Calculated properties

amorphous In-Ga oxide (In:Ga = 1:2), Ga atom (bonded to 4 O; to 5 O without the defect; 2.40 Å from the defect) at an O vacancy (charge 0; the missing O was bonded to 1 In and 2 Ga; nearest metals Ga at 1.7 Å, In at 1.8 Å, Ga at 2.4 Å, Ga at 3.4 Å and Ga at 3.4 Å) by HSE06 on r²SCAN geometries (remark: such values missed their lab check; a learned potential made the glass; it may ionize in a larger cell; the sign means little, as η is near 1) => NQCC C_Q for Ga-71 -24.9 MHz
H3PO4-mediated Ga–N bond scission in the GaN model cluster GaCl2(H2O)-NH2 in water, extra explicit waters: 3, etchant: 1 M, path: new group binds to the metal first by ωB97M-V/SMD//B3LYP-D4 (remark: this method missed its lab check; the change with temperature is unreliable; the metal has fewer neighbors than in many solids, so may react far more easily than its film; the metal may hold too few waters; ωB97M-V's barriers on metals are below measured ones) => ΔG‡(80 °C, largest rise from reactants or any earlier minimum) 50.6 kJ mol⁻¹, log₁₀(k_TST/s⁻¹) per bond (80 °C, [etchant] = 1 M) 5.4, ΔG‡(160 °C, largest rise from reactants or any earlier minimum) 65.9 kJ mol⁻¹, log₁₀(k_TST/s⁻¹) per bond (160 °C, [etchant] = 1 M) 5.0
amorphous 1:1:2 indium-gallium-zinc oxide, O atom (neighbours Ga at 1.89 Å (which has 5 O), Zn at 2.05 Å (4 O), Zn at 2.15 Å (4 O), In at 2.16 Å (5 O)), no defects, quench #5, broadening = 1 eV, energy calibrated to expt. ZnO peak by r²SCAN with half a core hole (remark: such values missed their lab check; a learned potential made the glass) => O K-edge XANES onset energy at σ = 0.25 Mb 532.25 eV, O K-edge XAS centroid (528–548 eV) 538.47 eV, O K-edge XAS peak position (1st of 2 peaks) 534.5 eV, O K-edge XAS peak position (peak 2 of 2) 539.1 eV
Ti3SiC2 (titanium carbosilicide) (P6_3/mmc), added Na atom, in a Si site, the original Si pushed off it by r2SCAN meta-GGA => Bader charge on Na 0.69 e, local magnetic moment on Na 0.08 μB, Ω_rel 17.1 Å^3, shortest Na-Ti interatomic distance 2.77 Å, shortest Na-Si interatomic distance 2.97 Å, shortest Na-C interatomic distance 3.55 Å
one magnesium atom incorporated on the aluminum sublattice in the outermost plane of the aluminum-terminated (100) face of NiAl by RPBE on rescaled rev-vdW-DF2 geometries (remark: the same calculation in rev-vdW-DF2 missed its lab check on pure metals; the clean slab may be magnetic) => energy to replace one aluminum atom with magnesium using the elemental solids as reservoirs -0.28 eV
a shorted capacitor of tetragonal (P4mm) BaTiO3 (001) between Al(001) electrodes, 17 cation planes thick, ending in BaO, fcc Al strained to fit the film, started as one domain, polarity named as it started by PBEsol on r²SCAN+rVV10 geometries (remark: not checked against measurements; the film split into two opposed domains, so its polarization and field are only means; an electrode reconstructed; sensitive to spin; carriers spilled into the film in r2SCAN+rVV10, so barriers and fields reflect a pinned band edge, not the interface; rough, as the potential in the film isn't linear) => out-of-plane electric field in the film (negative when opposite to the polarization) 0.0 MV/cm
CH2OH adsorbed on the (111) face of rhodium with an existing adlayer of 1.9 EtCp/nm², periodic surface cell of 1.57 square nanometres by RPBE//rev-vdW-DF2 (remark: the same calculation in rev-vdW-DF2 missed its lab check on clean surfaces) => ΔE_f (vs. CH4(g), H2O(g), H2(g)) 1.87 eV
H diffusion in bulk Cu by DFT (PBEsol) (remark: the same calculation in r2SCAN missed its lab check) => overall diffusion activation energy (migration plus any defect formation) 0.40 eV
hydroxylated α-Al2O3(0001) (5.1 terminal OH nm⁻², 5.1 bridging OH nm⁻²), reaction O-H* + Si2Cl6 → O-Si(SiCl3)Cl2* + HCl (first ligand exchange; SiCl3 = trichlorosilyl), computational cell spanning 1.37 nm^2 by HSE06-D3(BJ)//r²SCAN+rVV10 => vacuum-referenced LUMO level of the slab after the step and desorption of any gaseous product -1.92 eV
intermediate formed when WH2(O)Cl2 undergoes gas-phase ligand exchange with BH3 to yield WH3(O)Cl and BH2Cl, spin singlet, original and newly formed bonds coexisting by PW6B95-D3(BJ)//ωB97X-D3(BJ) (remark: not checked against measurements) => enthalpy relative to the separated reactants at 298 K -95.2 kJ mol⁻¹
H interstitial near the interfaces of a HfO2/SiO2/Si(001) gate stack, interface 1: SiO2/top Si(001) face, depth into amorphous SiO2: 1.3 Å, bonded neighbors: 1 Si (charge +1), 1 Si (charge -1) by HISS (remark: one site in one model; shallow levels aren't counted; its rebonding leaves an atom further out short of a bond) => ground-state charge state in the p-type limit (E_F at the Si VBM) 1 e, stable charge state at the Si CBM -1 e
previously adsorbate-free (110) face of rutile-structure GeO2 in which 2 fluorine atoms take the place of each of 3.7 oxygen atoms per nm², in-plane supercell area: 1.07 nm2 by r²SCAN+rVV10 (remark: from a provisional projection; sensitive to the slab's thickness) => initial-state average ICOHP of the back bonds to O left unbroken, for surface Ge that gains 1 added F neighbours -5.73 eV, final-state average ICOHP of the unbroken back bonds to O of surface Ge atoms having 1 added F neighbors -5.61 eV
Al3 Hf1 (I4/mmm), suspended 1.28 nm diameter [110]-oriented nanowire, D0₂₂ structure, 42 atoms per repeat, Al31Hf11, 300 K, current along the wire axis by PBEsol + non-self-consistent spin-orbit coupling on rescaled r²SCAN geometries (remark: not checked against measurements) => ballistic conductance at -0.2 eV relative to the Fermi level 4.77 G₀, ballistic conductance at -0.1 eV relative to the Fermi level 5.42 G₀, ballistic conductance at +0.1 eV relative to the Fermi level 6.18 G₀, ballistic conductance at +0.2 eV relative to the Fermi level 6.83 G₀
second transition state in the aqueous cleavage of the Si-Si bond of SiF-Si at a corner of a ten-atom cage cut from silicon and capped with H, as on a (111) face (a cluster model of silicon) by OH⁻ with N(CH3)4⁺, 3 further explicit waters, etchant at 1 mol/L, its parts already together, associative path; at this point: Si-Si breaks and H transfer by ωB97M-V/SMD//B3LYP-D4 => intrinsic atomic orbital (IAO) charge on the Si center 1.12 e, IAO partial charge of the leaving silicon atom -0.15 e
reaction Ru(Me-amd)2(CO)2* → Ru(Me-amd)2(CO)* + CO* on Ru(10-15) precovered with 5.9 CH3 per nm², 1.69 nm² cell, Me-amd: N,N'-dimethylacetamidinate by optB88-vdW//rev-vdW-DF2 (remark: the same calculation in rev-vdW-DF2 missed its lab check on clean surfaces' barriers; the layer rearranges into a higher form than its reference, and a lower one may exist; the saddle has no imaginary mode on a rigid slab; the search may have missed a lower arrangement of the layer) => forward activation barrier from the adsorbed reactant 0.46 eV
amorphous SiO2 with a surface concentration of 1.4 free –OH sites/nm², etch step (*O)2SiF2 + HF(g) → (*O)SiF3 + *OH (HF breaking the Si-O back bond, with a neighbouring group of the surface as the proton's relay; once the site has reacted with 1 HF), attack on the 1.60 Å bond of the Si with pre-reaction bonds to F (1.58, 1.58 Å) and O (1.59, 1.60 Å), in a cell of 1.45 nm² by transition-state theory on HSE06-D3(BJ)//r²SCAN+rVV10 with a CCSD(T) cluster correction (remark: r2SCAN+rVV10 missed its lab check on barriers; in some methods the barrier is that of a needless saddle; one patch of a glass that a learned potential made; one site of one small amorphous model; other bonds change too; the surface is metastable, as it has a lower form) => common logarithm of the rate coefficient in s⁻¹ for crossing the barrier from the adsorbed state at 25 °C -12.5, common logarithm of the rate coefficient in s⁻¹ for crossing the barrier from the adsorbed state at 250 °C -1.6
Si/Ti-terminated TiSi(210) with one Ti atom 3.1 Å below the surface replaced by Mg, cell axes ordered b < c < a by RPBE on rescaled rev-vdW-DF2 geometries (remark: the same calculation in rev-vdW-DF2 missed its lab check on pure metals) => energy to replace one titanium atom with magnesium using the elemental solids as reservoirs 2.09 eV, solute segregation energy (zero at the corresponding site 5.1 Å deep, negative where this site is more stable) -0.17 eV
Cu2O (Pn-3m), N on O's site next to a vacancy of O, charge 0, Cs but nearly C2v symmetry by HSE06 at r²SCAN's lattice => average distance between the defect N atom and 4 neighboring Cu atoms 1.806 Å
amorphous InGaO_x (In/Ga = 1/1), Ga atom (bonded to 4 O; 3.70 Å from the defect) at an O vacancy (charge 0; the missing O was bonded to 3 Ga; nearest metals Ga at 1.4 Å, Ga at 1.9 Å, Ga at 2.3 Å, In at 3.4 Å and Ga at 3.7 Å) by HSE06 on r²SCAN geometries (remark: such values missed their lab check; a learned potential made the glass) => NQCC C_Q for Ga-71 13.9 MHz
PH surface species on tetragonal MoSi2(110) with Mo and Si in the outermost layer by rev-vdW-DF2 => smallest bond length between P of the adsorbate and Si of the surface 2.23 Å, smallest bond length between P of the adsorbate and Mo of the surface 2.75 Å, r(P–H) within the adsorbate 1.43 Å
perovskite BaTiO3 with 1 La and 1 Na both substituting for Ba per 8 formula units, lowest-energy config. found, stress = 0, SG Cm, pseudocubic a ≤ b ≤ c by PBEsol on r²SCAN+rVV10 geometries (remark: this method missed its lab check) => electronic dielectric constant along a 6.19, ε_∞ along b 6.05, high-frequency dielectric constant along c 6.05
rock-salt magnesium monoxide, (Al_Mg + H_i) complex, charge +1, spin 1/2, about Cs symmetry, nucleus: Mg with 1 H at 1.91 Å and 6 O at 2.08 to 2.18 Å, 1.91 Å from the atom with the most spin by HSE06 hybrid DFT (remark: this charge is never the stable one) => magnesium-25 quadrupole coupling constant eQV_zz/h -0.66 MHz, Voronoi spin population of the atom -0.003 electrons, s-projected spin magnetization within the atom's PAW sphere -0.001 electrons, PAW-sphere p spin population of the atom -0.001 electrons, integrated d spin density inside the atomic PAW sphere 0.001 electrons
bilayer of GaSe-type Ga2SeTe (Se-Ga-Ga-Te from the bottom) in AbbA BccB stacking, anion positions in capital letters, lowest atomic plane first by optB86b-vdW (remark: not checked against measurements) => E_VBM − E_vac (top side) -4.974 eV, energy of the conduction band bottom with the top-side vacuum level set to zero -4.081 eV
zinc-blende SiC (3C, F-43m) with 6.25% Pb substitution on the C sublattice (3.0×10²¹ dopants/cm³), periodic charge-neutral doping, pristine r2SCAN lattice constants, SOC not included by LAK on r²SCAN geometries (remark: not checked against measurements; the doped cell is a semimetal) => ratio of doped to pristine conduction band velocity where E_F would lie with one electron per dopant, corrected for the array's zone folding 1.05, retained spectral weight (unfolded conduction band, at the level for 1 electron/dopant) 66 %, lead admixture in the conduction band at the level reached if each dopant gave one electron 11 %, percentage contribution of the replaced atom to the undoped conduction band, at the level it would fill to if each dopant gave one electron 1.4 %